DFT results

| crystal | symmetry | case | method | remark | overall reaction energy per atom removed [eV] |
|---|---|---|---|---|---|
| FeCl2(10-14) | - | reaction Fe* + 2 Cl* + en(g) → Fe vacancy + FeCl2(en)(g) (en = ethylenediamine) at a top Fe atom (originally bonded to 5 Cl), 1.50 nm² cell | HSE06-D3(BJ)//r²SCAN+rVV10 | not checked against measurements; includes a rearrangement of the surface; the vacancy's form may be peculiar to r2SCAN+rVV10 | 1.48 |
| δ-phase ZnCl2(100) | - | reaction Zn* + 2 Cl* + 2 HI(g) → Zn vacancy + ZnI2(g) + 2 HCl(g) at a top Zn atom (originally bonded to 4 Cl), 1.82 nm^2 surface supercell | HSE06-D3(BJ)//r²SCAN+rVV10 | r2SCAN+rVV10 missed its lab check on which materials etch | 2.02 |
| fluorinated (110) face of rutile-phase SnO2 carrying 9.3 fluorine atoms per square nanometer | - | reaction Sn* + 4 F* + N2H4(g) → Sn vacancy + SnF4(N2H4)(g) at a top Sn atom (originally bonded to 5 O and 1 F), 1.29 nm^2 surface supercell | HSE06-D3(BJ)//r²SCAN+rVV10 | not checked against measurements; sensitive to the slab's thickness | 4.43 |
| AlF3/α-AlF3(01-12) with one AlF3 unit added | - | reaction Al* + 3 F* + Hdmae(g) → AlF2(dmae)(g) + HF(g) (dmae = 2-dimethylaminoethoxide) at the added Al atom (originally bonded to 5 F), 1.92 nm^2 surface supercell | HSE06-D3(BJ)//r²SCAN+rVV10 | r2SCAN+rVV10 missed its lab check on which materials etch | 2.31 |
| fivefold-coordinated site on GaF3(01-12) | - | reaction Ga* + 3 F* + 2 CH3SH(g) → Ga vacancy + GaF(SCH3)2(g) + 2 HF(g) at a top Ga atom (originally bonded to 5 F), 2.01 nm^2 surface supercell | rev-vdW-DF2//r²SCAN+rVV10 | r2SCAN+rVV10 missed its lab check on which materials etch | 3.28 |
| CdF2(111) | - | reaction Cd* + 2 F* + Hacac(g) → Cd vacancy + CdF(acac)(g) + HF(g) at a top Cd atom (originally bonded to 7 F), 1.50 nm^2 surface supercell | ωB97M-V//r²SCAN+rVV10 | r2SCAN+rVV10 missed its lab check on which materials etch | 4.28 |
| NiCl2(10-14) | - | reaction Ni* + 2 Cl* + 2 Hacnac(g) → Ni vacancy + Ni(acnac)2(g) + 2 HCl(g) (acnac = 4-iminopent-2-en-2-olate) at a top Ni atom (originally bonded to 5 Cl), 1.44 nm^2 surface supercell | r²SCAN+rVV10 | this method missed its lab check on which materials etch | 2.38 |
| SnF4 (bulk) | I4/mmm | etch reaction SnF4(s) + Hacnac(g) → SnF3(acnac)(g) + HF(g) (acnac = 4-iminopent-2-en-2-olate) | r²SCAN+rVV10 | - | 1.42 |
| amorphous HfOF2 | - | reaction Hf* + 4 F* + 4 HI(g) → Hf vacancy + HfI4(g) + 4 HF(g) at a top Hf atom (originally bonded to 6 F), 1.39 nm² cell | rev-vdW-DF2//r²SCAN+rVV10 | r2SCAN+rVV10 missed its lab check on which materials etch; one site of one small amorphous model | 3.68 |
| CuCl (bulk) | F-43m | etch reaction CuCl(s) + HI(g) → CuI(g) + HCl(g) | r²SCAN+rVV10 | - | 2.22 |
| CoF2(110) | - | reaction Co* + 2 F* + Al(CH3)3(g) → Co vacancy + CoF(CH3)(g) + AlF(CH3)2(g) at a top Co atom (originally bonded to 5 F), 1.25 nm^2 surface supercell | r²SCAN+rVV10 | this method missed its lab check on which materials etch | 3.73 |
| CuI (bulk) | F-43m | etch reaction CuI(s) + PMe3(g) → CuI(PMe3)(g) | r²SCAN+rVV10 | - | 0.21 |